Computed values

2H-MoSe2 in P63/mmc, interstitial Al by DD-RSH-CAM (remark: a lower state may be missing; a further charge may be stable; a charge may not be stable; this method missed its lab check) → highest thermodynamically stable charge state 3 e